First-principles data

MgPd3H (Pm-3m, no. 221); DFT-r2SCAN; electronic density of states at the Fermi level N(E_F): 0.65 per eV per atom
Ta2ZnAl (Amm2, no. 38); DFT-r2SCAN; electronic density of states at the Fermi level N(E_F): 0.45 per eV per atom
La2Co2Zn15 (R-3m, no. 166); DFT-r2SCAN; electronic density of states at the Fermi level N(E_F): 0.35 per eV per atom
Ni2Rh3O8 (C2/m, no. 12); r2SCAN+U; electronic density of states at the Fermi level N(E_F): 0.40 per eV per atom
Y5Bi3 (Pnma, no. 62); r2SCAN+rVV10; electronic density of states at the Fermi level N(E_F): 0.43 per eV per atom
Mn4InC2As (P-6m2, no. 187); DFT-r2SCAN; electronic density of states at the Fermi level N(E_F): 0.16 per eV per atom
Ti6RhGe2 (P-62m, no. 189); DFT-r2SCAN; electronic density of states at the Fermi level N(E_F): 0.58 per eV per atom
MgZr2Zn2 (P4/mbm, no. 127); DFT-r2SCAN; electronic density of states at the Fermi level N(E_F): 0.56 per eV per atom